| Crystal | Symmetry | Case | Functional | d_max from V to its first coordination shell [angstrom] | Change in cell volume [%] |
|---|---|---|---|---|---|
| niobium tantalum vanadium silicide (NbTaV2Si4) | Pmmm, No. 47 | P = 4 GPa | DFT (PBEsol) | 2.938 | -2.121 |